First-principles data

r2SCAN gives Mo$_{2}$Re$_{2}$S$_{3}$Te$_{5}$ in P3m1 (pressure: 1.5 GPa) a magnetization M of 0.1 μB/atom.
PBEsol predicts that TmMn2Ge2 in I4/mmm (+3% biaxial strain in the (110) plane) has a magnetization M of 1.1 μB/atom.
LDA gives CoInPd$_{4}$ in Pm a magnetization M of 0.4 μB/atom.
HSE06 predicts that Fe$_{3}$NiS$_{6}$ in R$\bar{3}$ (remark: doubtful) has a magnetization M of 0.6 μB/atom.
PBEsol predicts that Fe$_{2}$Co$_{4}$AlGe in P4/nmm has a magnetization M of 1.3 μB/atom.
r2SCAN-L gives C$_{10}$H$_{8}$Cl$_{2}$CuI$_{2}$N$_{2}$ in P$\bar{1}$ (+0.5% strain applied along the [100] axis) a magnetization M of 0.0 μB/atom.
LDA gives Mn$_{2}$CP$_{2}$O$_{2}$ in C2/m a magnetization M of 0.0 μB/atom.
r2SCAN gives Zr$_{5}$Ti$_{3}$Co$_{2}$Ag$_{6}$ in I4mm a magnetization M of 0.3 μB/atom.
PBEsol predicts that MgLa$_{2}$Co$_{2}$ in Cmmm (FM state) has a magnetization M of 0.3 μB/atom.
r2SCAN gives Pt$_{2}$CoAl$_{2}$ in I4/mmm (with the lattice vectors of Ru$_{2}$CoAl$_{2}$) a magnetization M of 0.4 μB/atom.
HSE06 gives AlCrRh4Ga2 in P4/mmm (at 12 GPa) a magnetization M of 0.0 μB/atom.
HSE06 gives Mn$_{2}$IrRh$_{2}$PtAl$_{2}$ in P$\bar{4}$m2 a magnetization M of 1.2 μB/atom.
HSE06 gives TiVO4 in Pmc21 (on the lattice of NbVO4) a magnetization M of 0.2 μB/atom.
r2SCAN gives CuCo5 in Cmmm a magnetization M of 1.5 μB/atom.
AM05+SOC predicts that CoPd$_{3}$ in P6$_{3}$/mmc has a magnetization M of 0.8 μB/atom. Measurements on CoPd3 (phase not stated) find a saturation moment per atom of 0.84 μB.
LDA gives Cs2Cu2CrTe4 in C2/m a magnetization M of 0.3 μB/atom.
v2-sregTM gives MnFePdNi5 in Amm2 a magnetization M of 1.3 μB/atom.
HSE06 predicts that hexagonal cesium nickel fluoride (FM state) has a magnetization M of 0.4 μB/atom. Experimentally, CsNiF3 (phase not stated) has a saturation moment per atom of 0.12 μB (4.2 K, not the form ordering near 2.7 K).
r2SCAN predicts that Sc$_{4}$CoAg$_{3}$ in P4/mmm (ε = +3.6% along [001], all other strain components zero) has a magnetization M of 0.1 μB/atom.
optB86b-vdW predicts that Mn2Co3Si in P63/mmc (on the lattice of Ti2Co3Si) has a magnetization M of 1.6 μB/atom.
LDA predicts that Co$_{2}$CrGaO$_{6}$ in R3 has a magnetization M of 0.3 μB/atom.
MS1 predicts that RbFeF6 in R-3 (on the lattice of KFeF6) has a magnetization M of 0.4 μB/atom.
HSE12s gives TiMnTe$_{4}$ in P$\bar{3}$m1 a magnetization M of 0.5 μB/atom.
HSE06 gives Dy$_{3}$Ag$_{3}$Si$_{2}$Ge in P$\bar{6}$2m a magnetization M of 1.7 μB/atom.